HSE06 on r2SCAN geometries gives an In atom (bonded to 6 O at 2.08 to 2.26 Å) in a-InGaZnO (In:Ga:Zn = 2:1:1) (pristine, quenched model 2) (remark: such values missed their lab check, which had only other elements; a learned potential made the glass) a quadrupole coupling C_Q of ¹¹⁵In of 196 MHz.
DFT-r2SCAN gives Cl on As's site in zinc-blende GaAs in F-43m (charge +2) (remark: rough, as a distortion around the defect is nearly unstable) an on-site force constant of Cl (in any direction) of 1.7 eV/Å².
PBEsol + Landauer transport predicts that the Σ11 (441)/(-2-25)[1-10] asymmetric tilt grain boundary in fcc Rh (remark: the same calculation in r2SCAN missed its lab check; a lower structure may exist; may depend on the cell's size) has a specific resistance of 0.360 fΩ m², a mean electron reflection probability (incident from the (441) grain) of 44.9 %, a mean electron reflection probability (incident from the (-2-25) grain) of 46.0 % and a Landauer conductance per area of 1.261 ×10¹⁵ S/m².
DFT-r2SCAN gives an O atom (bonded to 2 In and 1 Zn; to 2 In and 2 Zn without the defect; 3.67 Å from the defect) at an O vacancy (charge 0; the missing O was bonded to 2 In and 1 Zn; nearest metals In at 1.8 Å, Zn at 2.1 Å, In at 2.5 Å, Ga at 3.1 Å and Ga at 3.6 Å) in InGaZnO4 in a low-density amorphous state at 5.24 g/cm³ (remark: such values missed their lab check; a learned potential made the glass) a quadrupole coupling C_Q of ¹⁷O of 4.05 MHz and a field-gradient asymmetry η of 0.61.
ωB97X-D3(BJ) gives the transition state for the protolysis reaction IrF6 + CH3CH(CH3)OH → Ir(CH3CH(CH3)O)F5 + HF in the gas phase (quartet path) a H-F distance (forming bond) of 0.94 Å and a H-F Mayer bond order (forming bond) of 0.90.
r2SCAN molecular dynamics predicts that one impact of a neutral 5 eV H atom on bare m-HfO2(-111) surface (incident along the normal, aimed at a point 0.1 Å from the highest Hf atom, on a line that passes 1.69 Å from O at the top and 0.10 Å from Hf 0.9 Å below the top, slab at 0 K, depths below the host's highest atom, negative above it) (remark: one trajectory, not a mean) has a kinetic energy of the slab (at 0.3 fs) of 0.00 eV, a kinetic energy of the slab (at 2.3 fs) of 0.00 eV, a kinetic energy of the slab (at 4.3 fs) of 0.00 eV, a kinetic energy of the slab (at 6.3 fs) of 0.00 eV, a kinetic energy of the slab (at 9.2 fs) of 0.04 eV and a kinetic energy of the slab (at 10 fs) of 0.08 eV.
ωB97M(2)//PBE0-D3(BJ) predicts that the gas-phase reaction BH2(NHtBu) → BH + tBuNH2 (remark: not checked against measurements) has a reaction enthalpy at 298 K of 504.5 kJ/mol.
RPBE//r2SCAN+rVV10 predicts that the reaction SiMe3(NMe2) → C5H14NSi* + H* (by C-H scission, on the surface's metal atoms; SiMe3(NMe2) = (dimethylamino)trimethylsilane) on bare TiN(100) (1.16 nm² cell) (remark: r2SCAN+rVV10 missed its lab check on barriers) has an activation barrier (from the adsorbed state) of 1.75 eV and a transition-state energy (relative to the separated reactants) of 2.42 eV.
BEEF-vdW on rescaled rev-vdW-DF2 geometries predicts that substitutional Cu at a site 4.6 Å below the Pt(111) surface (remark: the same calculation in rev-vdW-DF2 missed its lab check on pure metals) has a substitution energy (Cu taken from solid Cu, Pt returned to solid Pt) of -0.49 eV.
r2SCAN-D4/SMD//B3LYP-D4 predicts that the aqueous cleavage of the Si-H bond of Si(GeH3)2F-H (a cluster model of SiGe) by water (3 further explicit waters, in pure water, associative path) (remark: this method missed its lab check; in ωB97M-V/SMD it lies below a neighboring minimum, so is no barrier from that side) has a Gibbs energy of the first transition state relative to the separated reactants (Si-O forms and 2 H transfers, 25 °C) of 52.6 kJ/mol.
ωB97X-D3(BJ) predicts that gaseous Zn(NEtMe)2⁻ (doublet, anion of: bis(ethylmethylamido)zinc) (remark: the ion is at best metastable) has a shortest Zn-N distance (center to ligand) of 1.930 Å, a longest Zn-N distance (center to ligand) of 1.964 Å and a N-Zn-N angle of 114 degrees.
r2SCAN molecular dynamics gives one impact of a neutral 25 eV Ar atom on clean Cu(111) (normal incidence, aimed 0.1 Å from the center of the widest gap in the top layer, impact parameters 1.36 and 1.47 Å to two top-layer Cu atoms, slab temperature 0 K, depth measured from the topmost host atom (negative above it)) (remark: one trajectory, not a mean) a gain in potential energy (at 214.3 fs) of 7.76 eV.
harmonic transition-state theory on rev-vdW-DF2 gives the reaction Ti(CH3)* → Ti* + CH3* on Si-terminated C54-TiSi2(111) (remark: this method missed its lab check on barriers) a log10 of the forward rate constant in s⁻¹ (200 °C) of 7.9, a log10 of the forward rate constant in s⁻¹ (300 °C) of 8.5, a log10 of the forward rate constant in s⁻¹ (400 °C) of 8.9 and a log10 of the backward rate constant in s⁻¹ (300 °C, per site at unit coverages) of 11.5.
DFT-HSE06 gives C on Ge's site next to a vacancy of Ge in diamond-cubic Ge in Fd-3m (net spin 0 μB at charge 0 and 1 μB at charge -1) (remark: the spin is unsure; may be a broken-symmetry spin state; such values missed their lab check) an effective phonon energy (charge 0, along the 0/-1 configuration coordinate) of 11 meV, a relaxation energy (charge -1, from the geometry of charge 0) of 0.14 eV, a Huang Rhys factor (charge -1, from the geometry of charge 0) of 11 and an effective phonon energy (charge -1, along the 0/-1 configuration coordinate) of 13 meV.
PBE0-D3(BJ)/SMD//B3LYP-D4 predicts that the aqueous cleavage of the Ga-O bond of [Ga(H2O)5-OH2]³⁺ by water (extra explicit H2O: 3, medium: pure water, reaction: water exchange) (remark: this method missed its lab check; continuum solvation is poor at so high a charge; ωB97M-V's barriers on metals are below measured ones) has a Gibbs energy barrier at 25 °C (largest rise from the reactants or any minimum reached first) of 45.5 kJ/mol and a log10 of the Eyring rate per bond in s⁻¹ (25 °C, in pure water) of 4.8.
DD-PBE0 on r2SCAN geometries predicts that an extra Tl atom in amorphous Si3N4 (charge +3, Fermi level at mid-gap, mean over cells' lowest sites) (remark: not checked against measurements; a learned potential made the glass; charge or spin leaves the guest in some cells; the guest binds to a flaw of the glass in some cells) has a solution energy (against a free Tl atom) of 3.13 eV.
ωB97M-V/SMD//B3LYP-D4 predicts that the intermediate in the aqueous cleavage of the Si-O bond of SiH2(OH)-OSiH3 (a cluster model of hydrogen silsesquioxane) by HF2⁻ (3 further explicit waters, etchant at 1 mol/L, associative path; at this point: adduct) has a Si-O Wiberg bond order (bond to the leaving group) of 0.51, an intrinsic atomic orbital charge on the central Si of 1.41 e, an intrinsic atomic orbital charge on the leaving O of -1.02 e and a Si-F Wiberg bond order (new bond) of 0.44.
DFT-HSE06 gives zinc replacing gallium (Zn_Ga) in wurtzite GaN in P63mc, #186 (charge 0, spin 1/2, about Cs symmetry, nucleus: Ga with 4 N at 1.93 to 1.95 Å, 1.95 Å from the atom with the most spin) (remark: the isotropic part lacks core polarization) a principal ⁶⁹Ga hyperfine value (smallest in size) of -82.9 MHz, a principal ⁶⁹Ga hyperfine value (middle in size) of -86.5 MHz and a principal ⁶⁹Ga hyperfine value (largest in size) of -86.9 MHz.
scalar-relativistic r2SCAN gives the Pd + Ta system (two neutral atoms in free space) (lowest-energy electronic solution found) an energy of the next electron configuration found above the lowest (0.4 Å apart) of 0.39 eV, an energy of the next electron configuration found above the lowest (0.45 Å apart) of 0.61 eV, an energy of the next electron configuration found above the lowest (0.5 Å apart) of 0.99 eV, an energy of the next electron configuration found above the lowest (0.6 Å apart) of 0.16 eV, an energy of the next electron configuration found above the lowest (0.7 Å apart) of 0.28 eV and an energy of the next electron configuration found above the lowest (0.8 Å apart) of 0.14 eV.
spin-polarized r2SCAN+rVV10 on geometries relaxed without spin gives a (001)-oriented SrRuO3/P4mm-PbTiO3/SrRuO3 heterostructure with SrO-terminated electrodes under short-circuit boundary conditions (25-cation-layer film, TiO2 termination, SrRuO3 (cubic perovskite) strained to the film lattice, abrupt monodomain model) (remark: the same calculation in r2SCAN+rVV10 missed its lab check; sensitive to spin; carriers spilled into the film in r2SCAN+rVV10, so barriers and fields reflect a pinned band edge, not the interface; includes any change in the interface's bonding) a change in the electron barrier on polarization switching (pointing away from the electrode minus toward it) of 1.83 eV.
DFT-r2SCAN gives an In atom (bonded to 5 O; 3.91 Å from the defect) at an O vacancy (charge 0; the missing O was bonded to 4 In; nearest metals In at 1.9 Å, In at 2.1 Å, In at 2.2 Å, In at 2.4 Å and Zn at 3.5 Å) in a-InZnO (In:Zn = 1:1) (remark: such values missed their lab check, which had only other elements; a learned potential made the glass; it may ionize in a larger cell) a quadrupole coupling C_Q of ¹¹⁵In of 203 MHz and a field-gradient asymmetry η of 0.22.
LAK + defect scattering theory predicts that nitrogen displaced off-center from the aluminum lattice site in Os2Al3 in I4/mmm, #139 (Wyckoff position 4e (Al)) (remark: not checked against measurements; spin-orbit coupling would change it; another form has nearly the same energy) has a residual resistivity in the dilute limit (averaged over directions) of 36.4 μΩ cm per at.%.
DFT-r2SCAN predicts that substitutional Ru on the W site in amorphous Ni55W45 (mean of the per-site values) (remark: a learned potential made the glass) has a Bader charge of Ru of -0.52 e, a Bader volume of Ru of 15.9 Å³, a magnetic moment of Ru of 0.0 μB and a distance from Ru to its nearest atom of 2.52 Å.
r2SCAN-D4//ωB97X-D3(BJ) gives the gas-phase dissociative electron attachment e⁻ + iBu → CH3CH(CH)CH3 + H⁻ (parent molecule: isobutyl radical) (remark: not checked against measurements) a thermochemical threshold energy at 0 K of 3.79 eV.
optB88-vdW//rev-vdW-DF2 gives Ta(NH2)(HI)I3 adsorbed on N-terminated ε-TaN(10-11) (remark: the same calculation in rev-vdW-DF2 missed its lab check; some starts fell apart, so it may be short-lived) a formation energy (against Ta(s), HI(g), NH3(g) and H2(g)) of -7.86 eV.
r2SCAN+rVV10 gives a metal-ferroelectric-metal stack of (111)-oriented Pca2_1 Hf0.5Zr0.5O2 and Si-terminated CoSi2(111) at zero bias (6 cation planes thick, ordered alloy, fluorite-type CoSi2 strained to fit the film, abrupt single-domain model, polarization counted from cubic fluorite, at the interface that the polarization points toward) (remark: not checked against measurements) an areal density of contacts from the film's Zr to the electrode's Co of 4.4 per nm², a shortest length of contacts from the film's Zr to the electrode's Co of 3.24 Å and a mean length of contacts from the film's Zr to the electrode's Co of 3.32 Å.
DFT-r2SCAN predicts that a freestanding 0.84-nm-thick (001)-oriented thin film of NiSi in Pnma, #62 (conduction along [010] at 300 K, partitioned by atomic-sphere projection weights, slab of 12 atomic layers cleaved to leave Si 0.59 Å above the underlying Ni plane on each face, ordered array of 5.9 O adatoms per nm² on the upper face) has a share of the ballistic conductance (on the adsorbed O) of 2.0 %, a share of the ballistic conductance (layer 1 from the top, Si) of 1.8 %, a share of the ballistic conductance (layer 2 from the top, Ni) of 10.1 %, a share of the ballistic conductance (layer 3 from the top, Ni) of 9.4 %, a share of the ballistic conductance (layer 4 from the top, Si) of 2.3 % and a share of the ballistic conductance (layer 5 from the top, Si) of 3.0 %.
LAK on r2SCAN geometries gives a Zn atom (bonded to 5 O at 1.94 to 2.18 Å) in a-InGaZnO (In:Ga:Zn = 1:1:2) (pristine, quenched model 4) (remark: such values missed their lab check; a learned potential made the glass) a quadrupole coupling C_Q of ⁶⁷Zn of -11.9 MHz.
ωB97M-V//PBE0-D3(BJ) gives the gas-phase reaction Hf(NEtMe)4 + HF → HfF(NEtMe)3 + HNEtMe (remark: not checked against measurements; the reactants first form a complex; a lower saddle may have been missed; the barrier from the reactants' complex may be much higher) an activation enthalpy at 298 K (one step, from separated reactants) of -47.5 kJ/mol, a Gibbs energy of activation at 298 K and 1 bar (one step, from separated reactants) of -1 kJ/mol, a Gibbs energy of activation at 500 K and 1 bar (one step, from separated reactants) of 31 kJ/mol and a Gibbs energy of activation at 700 K and 1 bar (one step, from separated reactants) of 63 kJ/mol.
ωB97M-V//PBE0-D3(BJ) predicts that the gas-phase reaction Ge(NEtMe)4 + NH3 → Ge(NH2)(NEtMe)3 + HNEtMe (remark: not checked against measurements; the barrier from the reactants' complex may be much higher) has an activation enthalpy at 298 K (one step, from separated reactants) of 135.5 kJ/mol, a Gibbs energy of activation at 298 K and 1 bar (one step, from separated reactants) of 181 kJ/mol, a Gibbs energy of activation at 500 K and 1 bar (one step, from separated reactants) of 212 kJ/mol and a Gibbs energy of activation at 700 K and 1 bar (one step, from separated reactants) of 242 kJ/mol.
TASK on r2SCAN geometries predicts that crystalline Si3Ge (P-4m2) with 7.5×10²⁰ cm⁻³ of N impurities at 2.08% Si-site occupancy (ordered alloy, periodic array of neutral dopants, site beside 4 Si, at the undoped r2SCAN lattice, site symmetry m, no spin-orbit coupling) (remark: not checked against measurements) has a share of the conduction band edge on N of 0.1 % and a spin splitting of the conduction band edge (minority minus majority) of 0.021 eV.
DFT-HSE06 predicts that an O vacancy near the nitrided SiO2/4H-SiC interface (polar faces) (0.6 Å into the amorphous SiO2 from interface 2, the C face, (000-1), of 4H-SiC against nitrided SiO2, at a site bonded to 1 C + 1 Si) (remark: one site in one model; one charge is only metastable; this method missed its lab check; includes rebonding) has a mass-weighted displacement ΔQ between the charge states (0/-2) of 14.0 amu^½ Å.